Pb1 Te2 (I4/mcm, No. 140); r2SCAN+rVV10; net magnetic moment: 0.00 μB per atom
chalcopyrite zinc silicon arsenide; DFT-r2SCAN; volume: 21.4 Å³ per atom
Cd1 Ge1 Mg1 (P6̄2m, No. 189), (112̄1) surface plane; DFT-r2SCAN (remark: on the MgGe side of (11−21), next to Cd, Ge and Mg); barrier to splitting gaseous H2 in r2SCAN: 0.645 eV; barrier to splitting adsorbed H2 in r2SCAN: 0.71 eV; transition-state energy for splitting H2 in r2SCAN: 0.65 eV; energy of H2's fragments side by side in r2SCAN: -0.09 eV
Ge3 P16 Si4 Ti1 Zn8 (I4̄, No. 82), (100) surface plane; DFT-r2SCAN; surface energy: 0.94 J/m²
Cr1 Ge1 O6 Sb1 (P4₂nm, No. 102), (110) surface plane; r2SCAN+U+rVV10; semilocal electron affinity: 5.25 eV; semilocal ionisation energy: 7.73 eV
Ga4SnO8 (C2/m); G0W0 from r2SCAN (with r2SCAN's spin-orbit coupling added); calculated least direct gap by G0W0 with spin-orbit coupling: 4.78 eV; calculated excess of the least direct gap over the band gap by G0W0 with spin-orbit coupling: 0.06 eV
NaTl (Fd-3m); DFT-r2SCAN; formation energy: -0.17 eV per atom [experiment: formation enthalpy -9 kcal/mol (298 K)]
Ga1 Ge2 Li1 Se6 (Cc, No. 9); DFT-HSE06; calculated least direct gap: 2.38 eV; calculated band gap with spin-orbit coupling: 2.32 eV [experiment: Ga1 Ge2 Li1 Se6 (Fdd2): band gap 2.64 eV]
Hf1 Mo1 Tc1 (Imma, No. 74); DFT-r2SCAN; formation energy: -0.28 eV per atom
Co1 Ga5 Ti1 (P4/mmm, No. 123); r2SCAN+rVV10; density: 7.30 g/cm³; energy above competing phases: -6 meV/atom; cohesive energy: 3.91 eV/atom; states at Fermi level: 0.35 per eV per atom
marcasite-type ruthenium diantimonide (Pnnm, No. 58); DFT-r2SCAN; density: 8.87 g/cm³; energy above competing phases: -139 meV/atom; cohesive energy: 4.08 eV/atom [experiment: density 9.063 g/cm³ (loellingite, 298 K)]
La1 O4 Y1 (Cm, No. 8); DFT-HSE06; complexity factor of the electrons in HSE06: 1.5; electron mass in HSE06, in the lightest direction: 0.77 mₑ; electron mass in HSE06, in the heaviest direction: 2.07 mₑ; least vertical distance from the electrons' band to the next, near its edge, in HSE06: 0.89 eV; assured complexity factor of the electrons in HSE06: 1.5; assured density-of-states mass of the electrons in HSE06: 1.33 mₑ
Al31 Bi16 Mn1 P16 (C2, No. 5); r2SCAN+rVV10; bulk modulus: 65 GPa
YIrSi (P213), (210) surface; DFT-r2SCAN; work function: 3.98 eV
Be3 Te4 Zn1 (I4̄2m, No. 121); DFT-r2SCAN; electronic permittivity by r2SCAN: 7.14
stannite silver zinc tin sulfide; HSE06 with spin-orbit coupling where it matters, at 300 K; density-of-states mass of the holes in HSE06: 1.33 mₑ
Zr2Ti3Ge4 (P21/c), (100) surface; DFT-r2SCAN; work function: 4.78 eV
Bi1 La6 Se3 (P2₁/m, No. 11); DFT-r2SCAN; volume: 33.5 Å³ per atom
S1 Sb3 Sc5 (P6₃/mcm, No. 193); r2SCAN+rVV10; surface energy of the lowest termination of the easiest face: 1.05 J/m²
C3 Ti5 V1 (C2/m, No. 12); DFT-r2SCAN; bulk modulus: 141 GPa
ordered Mg₀.₇₅Zn₀.₂₅Te (P4̄3m, No. 215), Cuᵢ; r2SCAN+rVV10 (remark: may include the filling of a band); binding energy of one added Cu atom: -2.08 eV
TiVC (I-42d), interstitial Cl; DFT-r2SCAN; binding energy of one added Cl atom: -1.38 eV; volume that one added Cl atom takes up: 9.9 Å³; change of the cell's net moment with one Cl atom added: 0.00 μB
Lu4 O12 Zr3 (P1̄, No. 2), (111) surface plane; DFT-r2SCAN; ionization potential: 6.34 eV
In2 K2 O6 Pb1 (C2/m, No. 12); HSE06 with spin-orbit coupling; calculated band gap: 3.13 eV
Ba3 Ga5 (P6₃/mmc, No. 194), (0001) surface plane; DFT-r2SCAN; surface energy: 0.46 J/m²
Al31 B1 Ge16 S16 (P2, No. 3); r2SCANh; calculated band gap: 1.90 eV
In16SiAs15 (I-43m); r2SCAN+rVV10; net magnetic moment: 0.00 μB per atom
Ba1 Bi1 O6 Sb1 Sr1 (R3, No. 146), (101̄1) surface plane; DFT-r2SCAN (remark: perhaps lowered by a distortion); surface energy: 0.79 J/m²
Hf2 N3 Y2 (C2/m, No. 12), (001) surface plane; r2SCAN+rVV10; surface energy: 2.04 J/m²
Mg2SnGeP4 (I-4), Fe on Sn's site; the study of a defect in HSE06 (with r2SCAN's lattice and size correction); defect's acceptor level by HSE06, above the valence-band top: 0.38 eV; defect's deepest level by HSE06, from the nearer band edge: 0.76 eV
Pt3 Tl2 (P6₃/mmc, No. 194), (0001) surface plane; DFT-r2SCAN; surface energy: 0.85 J/m²
La2Pd5Zn5 (Pmmm), neutral Zn vacancy; DFT-r2SCAN; change of the net moment by a vacancy: 0.00 μB